DFT results

Within TASK, Se₅S₃ in #1 (external pressure of 8 GPa) is found to have a calculated direct band gap of 1.418 eV. BeHg3S4 in I-42m (-1% biaxial strain in the (001) plane) was studied in HSE06, where its calculated direct band gap equals 1.387 eV, its strain-induced change in total energy equals 1.036 meV/atom and its half-trace of the in-plane stress tensor (compression negative) equals -0.748 GPa. Within HSE06, Na2CuAg3Cl6 in C2 (-1.2% biaxial strain in the (100) plane) is found to have a calculated direct band gap of 2.725 eV. Within LDA, Ca₆S₅Se in #12 (external pressure of 2 GPa) is found to have a calculated direct band gap of 2.697 eV. NaLiCdO₂ in #12 was studied in HSE06, where its calculated direct band gap equals 2.446 eV. Within HSE06, AlPbO3 in P-31m (+1% uniaxial strain along [11-20], other dimensions held) is found to have a calculated direct band gap of 1.351 eV, a strain-induced change in total energy of 0.988 meV/atom and an applied uniaxial stress (σ > 0 for tension) of 2.141 GPa. Within PBEsol, Sr₃AlO₄F in #140 is found to have a calculated direct band gap of 4.683 eV. Sn₃PbSi₂ in #44 (fixed Sn₃GeSi₂ cell) was studied in HISS, where its calculated direct band gap equals 0.547 eV.